First-principles data

As1 Ca1 Li2 P1 (No. 8) by WC (remark: doubtful: it includes the strain energy of another functional's geometry) → formation energy -0.86 eV atom⁻¹
ordered LaPd2Sn1.5Si0.5 (No. 115) by PBEsol → formation energy -0.84 eV atom⁻¹
Cr1 P2 (No. 187) by LDA → bulk modulus B_0 156 GPa
Lu1 O1 P1 Zn1 (No. 166), -2.4% uniaxial strain along [0001] by HSE06 → mean strain normal to the load axis 0.502 %